{"compound": "Sc5FeSe6", "space_group": "P-31m", "system": "on the lattice of Sc5FeTe6", "method": "r2SCAN", "spin polarisation near the Fermi level [%]": -20.68, "largest spin moment on one atom [μB]": 3.143}
{"compound": "Mn4Pd4BiSb3", "space_group": "No. 215", "method": "TM", "spin polarisation near the Fermi level [%]": 46.07, "largest spin moment on one atom [μB]": 3.962}
{"compound": "Heusler HfNi2Ga", "system": "on the lattice of TiNi2Ga", "method": "HSE06", "spin polarisation near the Fermi level [%]": -1.08, "largest spin moment on one atom [μB]": 0.178}
{"compound": "Ti2CuPd5", "space_group": "I4/mmm", "method": "PBEsol", "spin polarisation near the Fermi level [%]": 46.81, "largest spin moment on one atom [μB]": 0.362}
{"compound": "Ni7Cu", "space_group": "No. 225", "system": "on the lattice of Pd7Cu", "method": "PBEsol", "spin polarisation near the Fermi level [%]": -82.03, "largest spin moment on one atom [μB]": 0.765}
{"compound": "ErFe2Si2", "space_group": "No. 139", "system": "+2% biaxial strain in the (001) plane", "method": "rev-vdW-DF2+U", "spin polarisation near the Fermi level [%]": -47.08, "largest spin moment on one atom [μB]": 2.350}
{"compound": "FeGaSi", "space_group": "No. 216", "system": "on the lattice of FeGaGe", "method": "r2SCAN-L", "spin polarisation near the Fermi level [%]": -33.54, "largest spin moment on one atom [μB]": 1.720}
{"compound": "Rh3NiGa2", "space_group": "P-3m1", "method": "r2SCAN", "remark": "doubtful: two programs disagree under PBEsol", "spin polarisation near the Fermi level [%]": -61.04}
{"compound": "Nb3Ru6MnFe2", "space_group": "No. 71", "method": "LDA", "spin polarisation near the Fermi level [%]": -5.59, "largest spin moment on one atom [μB]": 3.294}
{"compound": "W2Co3Cu", "space_group": "No. 166", "method": "HSE06", "spin polarisation near the Fermi level [%]": -10.18, "largest spin moment on one atom [μB]": 2.179}
{"compound": "MnAgF6", "space_group": "No. 148", "system": "on the lattice of ReAgF6", "method": "PBEsol", "spin polarisation near the Fermi level [%]": 97.13}
{"compound": "RuCd2", "space_group": "No. 123", "method": "r2SCAN", "remark": "doubtful", "spin polarisation near the Fermi level [%]": 33.58}
{"compound": "Au2CrO2", "space_group": "No. 164", "system": "+0.5% biaxial strain in the (0001) plane", "method": "LDA", "spin polarisation near the Fermi level [%]": 87.41, "largest spin moment on one atom [μB]": 2.512}
{"compound": "Mn4Pd3Pt", "space_group": "No. 123", "method": "LDA", "remark": "not the ground state; doubtful", "spin polarisation near the Fermi level [%]": -46.77}
{"compound": "Cu2WBr6", "space_group": "No. 148", "method": "rVV10", "spin polarisation near the Fermi level [%]": 100, "shear modulus (Hill average) [GPa]": 8.98, "Young's modulus (Hill average) [GPa]": 23.91, "elastic constant C11 [GPa]": 47.55, "elastic constant C12 [GPa]": 24.81, "elastic constant C13 [GPa]": 10.40}
{"compound": "Bi3FeO", "space_group": "No. 221", "method": "TPSS", "remark": "not the ground state; doubtful", "spin polarisation near the Fermi level [%]": -34.12}